- Ca2ZnGe (Fm-3m): PET-OMat-S (machine-learned potential) B0 37 GPa
- calcium lead chloride Ca2PbCl6 (P-31m): PET-OMat-S+D3(BJ) (machine-learned potential) B0 17 GPa
- Y4In2O (P21/m): MACE-MPA-0 (machine-learned potential) B0 48 GPa
- magnesium cadmium zinc sulfide Mg2CdZnS4 (Cm), Cm order: PET-OMat-S (machine-learned potential) B0 57 GPa
- HfRh6Sn intermetallic (P4/mmm): PET-OMat-S (machine-learned potential) B0 199 GPa
- lithium radium rhenium oxide LiRa2ReO6 (Fm-3m): PBEsol B0 91 GPa
- LiNbCl6 (lithium hexachloroniobate) (R-3): SevenNet-l3i5 (machine-learned potential) B0 10 GPa
- half-Heusler NiTiGe (F-43m): HSEsol B0 175 GPa
- Sb4As2SeS2 (P-1), P-1 order: PET-OMAD-S (machine-learned potential) B0 20 GPa
- Mo4Mn5CrCo2 intermetallic (C2/m): SevenNet-l3i5 (machine-learned potential) B0 177 GPa
- chromium iron zinc nitride CrFe2ZnN (P4/mmm): GAM (remark: doubtful) B0 106 GPa
- lanthanum iron silicide LaFe2Si (P63/mmc): PET-OMat-S (machine-learned potential) B0 94 GPa
- Lu6MoO12 (R-3), on the lattice of Sc6MoO12: r2SCAN B0 266 GPa
- Al3Ga intermetallic (Pm-3m): HISS B0 78 GPa
- SrCuSb (P4/nmm): LDA (remark: doubtful: differences from other cells or methods may come from unequal k-meshes, smearings or other settings) B0 59 GPa
- TiMo15 (Pm-3m): r2SCAN B0 264 GPa
- Nb8Ni3Ru intermetallic (C2/m): PBEsol B0 203 GPa
- ScCdPS (R3m): r2SCAN B0 63 GPa
- Mg2CaSrCu2Si2N6 (C2): MACE-MPA-0+D3(BJ) (machine-learned potential) B0 121 GPa
- nickel cobalt silicide Ni2CoSi (F-43m): HSE06 B0 247 GPa
- gold cadmium aluminum telluride AuCd2AlTe4 (I-42m): PBEsol B0 48 GPa
- Hf4VRuN4 (Cm): MACE-MPA-0 (machine-learned potential) B0 208 GPa
- PdSe2Br6 (P-1): optB88-vdW B0 16 GPa
- ZnCu2SiS2Se2 (Fmm2): MACE-MPA-0 (machine-learned potential) B0 68 GPa
- barium strontium lead telluride BaSrPb2Te4 (P2/m): SOGGA B0 40 GPa
- CdRbCl2Br (P4/mmm): LDA B0 41 GPa
- Ni4Ru3Al (Pmmm): MACE-MPA-0 (machine-learned potential) B0 205 GPa
- ScIrCo2 (P4/mmm): MACE-MPA-0 (machine-learned potential) B0 155 GPa
- Sb4MnSe8 (R-3m): PET-OMat-S (machine-learned potential) B0 37 GPa
- hafnium tantalum nitride Hf3Ta5N8 (Amm2): r2SCAN B0 323 GPa
- GdAgOTe (P4/nmm): HSE06 B0 73 GPa
- tantalum niobium carbide TaNbC2 (P-3m1): PET-MAD-S 1.6 (machine-learned potential) B0 244 GPa